Simulation summary

DFT-LDA gives NaTaSeS in P-6m2 a lowest optical phonon frequency at Γ (imaginary shown as negative) of 39.19 1/cm.